Calculated properties

rhombohedral indium gallium phosphide In2Ga5P7 (#160) by DFT (PBEsol) -> electron band mass 0.10 m_0
trigonal As2 Cl2 O6 Ti1 (#147) by HSE06+D3(BJ) -> electron band mass 2.37 m_0
rhombohedral strontium sodium fluoride SrNa6F8 (#148) by r2SCAN meta-GGA -> electron band mass 0.57 m_0
SrYCuS3 (Cmcm) by vdW-DF-cx -> electron band mass 0.65 m_0
HgBe4SSe4 (R3m) by HSE12s -> electron band mass 0.34 m_0
rhombohedral O3 Sb1 Sr1 (#148) by BLYP -> electron band mass 0.40 m_0
CsRb2At3 (P-3m1) by DFT-LDA -> electron band mass 0.25 m_0
CsKPbF6 (P3m1) by TPSS -> electron band mass 1.03 m_0
rhombohedral Pb3 Se3 Te1 Zn1 (#160) by r²SCAN+rVV10 (remark: doubtful) -> electron band mass 0.21 m_0
Zn4Se2STe (Pm) by DFT (PBEsol) -> electron band mass 0.11 m_0
orthorhombic zinc cadmium chloride ZnCdCl4 (#17) by r2SCAN meta-GGA -> electron band mass 0.49 m_0
monoclinic yttrium scandium aluminum nitride YScAl2N4 (#12) by DFT (PBEsol) (remark: doubtful) -> electron band mass 0.33 m_0